DFT results

hexagonal ZnS by evGW0 from r²SCAN => minimum direct band gap (evGW0) 4.04 eV [measured: band gap = 3.91 eV (2H, 2 K, gap at Gamma)]